Bi substituting for Sb (next to 3 Ca, 1 Hf and 2 Zr) in Ca2HfZrSb4 (P2/m) (1 in 16) was studied in DFT (r2SCAN), where its lattice constant a equals 7.313 angstrom, its cell length b equals 4.222 angstrom, its lattice parameter c equals 7.713 angstrom, its avg. dopant–NN distance (6 neighbors) equals 3.085 angstrom and its change in average atomic volume equals 0.352 %.

the (11-20) Sr3SSe2 surface (P-3m1) (6.5 Å film) was studied in DFT (PBEsol), where its surface energy equals 0.88 J m-2.

Within DFT (r2SCAN), the (1 1 0) RuIr3 surface (P4/mmm) (5.7 Å film) is found to have a theoretical band gap of 0.00 eV.

Within hybrid DFT (HSE06), a neutral Si_Ge center (site 5 of 11) in ordered Sn0.125Ge0.6875Si0.1875 (Pm) (32-atom cell) is found to have a theoretical maximum bandgap in the neighbourhood of the Fermi energy of 0.430 eV and a theoretical E_gap (HOMO-LUMO) of 0.430 eV.

Within HISS, BaBi3 (Pm-3m) is found to have a theoretical band gap of 0.00 eV.

Within DFT (r2SCAN), ordered GaAs0.4Sb0.6 (I-4m2) is found to have a lattice constant a of 4.210 angstrom and a lattice parameter c of 29.70 angstrom.

Within DFT (r2SCAN), In2AlAs3 (Cmc21) is found to have a mean atomic volume of 26.4 Å3/atom.

A Sr_Rb center (site 1 of 2) in rubidium chloride (RbCl) (R3m) (1 in 14) was studied in DFT (PBEsol) (remark: doubtful), where its substitution energy equals 0.72 eV.

Within DFT (r2SCAN), a C_F center (2-fold site) in CaAg5F8 (I-4) (1 in 16) is found to have a substitution energy of 5.11 eV.

Within DFT (r2SCAN), a neutral V_Al center (site 2 of 2) in Ba2Al3 (P-1) (30-atom cell) is found to have a density of electronic states g(E) within roughly 0.4 eV on either side of the Fermi level of 0.563 states/eV per atom.

Within DFT (PBEsol), Na4Cd4AsP3 (P-43m) is found to have a speed of sound (shear waves, polycrystal) of 2.507 km s⁻¹ and a θD^el of 297.8 K.

The (110) surface of Ti2Nb3N5 (I4/mmm) (6.5 Å film) was studied in hybrid DFT (HSE06) (remark: doubtful: it includes the strain energy of another functional's geometry), where its surface energy equals 1.46 J m-2.

Within DFT (r2SCAN), vanadium substituting for Ti in Ti2Pt2GaSb (I-42d) (1 in 8) is found to have a lattice constant a of 6.082 angstrom, a lattice parameter c of 12.14 angstrom, an avg. dopant–NN distance (10 neighbors) of 2.873 angstrom and a change in average atomic volume of -0.203 %.

the (11-20) ZrAuCu surface (P-6m2) (11.2 Å film) was studied in DFT (PBEsol), where its density of electronic states g(E) within roughly 0.2 eV on either side of the Fermi level equals 0.923 states/eV per atom.

the (0001) Mg3Zr4 surface (P63/m) (12.4 Å film) was studied in PET-OMAD-S (machine-learned potential), where its surface energy equals 1.29 J m-2.

Within MS0, the (101) surface of Rb4SSe (P4/mmm) (13.5 Å film) (remark: doubtful: it includes the strain energy of another functional's geometry) is found to have a surface energy of 0.16 J m-2.

Within r2SCAN+SOC, a neutral Ga vacancy in SrRh2Ga2 (I4/mmm) (25-atom cell) is found to have a density of electronic states g(E) within roughly 0.4 eV on either side of the Fermi level of 0.339 states/eV per atom.

ScNi2Sb (P63/mmc) was studied in hybrid DFT (HSE06), where its theoretical band gap equals 0.00 eV.

Sc5SiS4 (I4/m) was studied in WC, where its density of electronic states g(E) within roughly 0.2 eV on either side of the Fermi level equals 0.440 states/eV per atom.

Within DFT (LDA), the (100) surface of AgSO4 (I-4) (8.8 Å film) is found to have a work function Φ of 7.47 eV.

An Er_Y center (14-fold site) in Y8Ni (P-62m) (6.25% Er) was studied in DFT (r2SCAN), where its density of electronic states g(E) within roughly 0.4 eV on either side of the Fermi level equals 1.200 states/eV per atom, its spin polarisation near the Fermi level equals -12.79 % and its maximum site-projected spin moment equals 3.002 μB.

Within DFT (r2SCAN), ordered SrS0.8Se0.2 (C2/m) is found to have a hole effective mass mh* harmonically averaged over directions of 0.556 m_0.

BaCuAsS4 (I-4) was studied in hybrid DFT (HSE06), where its theoretical maximum bandgap in the neighbourhood of the Fermi energy equals 2.184 eV and its theoretical E_gap (HOMO-LUMO) equals 2.184 eV.

FeNi4Al (C2/m) was studied in DFT (PBEsol), where its lattice constant a equals 8.291 angstrom, its cell length b equals 2.555 angstrom, its lattice parameter c equals 6.759 angstrom, its density equals 8.062 g cm⁻³, its nearest-neighbor distance averaged over all atoms equals 2.451 angstrom and its angle β between the conventional lattice vectors a and c equals 114.0 °.